We ran DFT-LDA on Li2CoGeO4 (#10) and found that its magnetic moment per atom is 0.37 μ_B/atom.

We ran WC on lacunar spinel V4AlS8 (#216) and found that its magnetic moment per atom is 0.33 μ_B/atom.

We ran GGA-PBE on FeIrP (#38) (-3% biaxial strain parallel to (001)) and found that its magnetic moment per atom is 0.68 μ_B/atom.

When BaMnP2O8 (#164) is calculated with r²SCAN, the magnetic moment per atom is 0.00 μ_B/atom.

When Ni2PBr (#160) is calculated with MS2, the magnetic moment per atom is 0.27 μ_B/atom.

We ran TPSS on La2FeAlO6 (#148) and found that its magnetic moment per atom is 0.10 μ_B/atom.

We ran rSCAN on Fe5CoNi2B8 (#6) (+2% uniaxial strain parallel to [100]) and found that its magnetic moment per atom is 0.63 μ_B/atom.

We ran GGA-PBE on Cu2ZnHfO4 (#164) and found that its magnetic moment per atom is 0.03 μ_B/atom.

When FeOCl (P2/c) is calculated with rev-vdW-DF2, the magnetic moment per atom is 0.00 μ_B/atom.

When Zn2MnP2O9 (#108) is calculated with PBE+U, the magnetic moment per atom is 0.21 μ_B/atom.

We ran PBE+U on NaNiVO4 (#63) and found that its magnetic moment per atom is 0.00 μ_B/atom.

When FeAlO3 (#155) is calculated with GGA-PBEsol, the magnetic moment per atom is 0.00 μ_B/atom. As measured, FeAlO3 (orthorhombic, Pna21) has a saturation moment per atom of 0.08 μB (powder, approximate, spontaneous magnetization per Fe).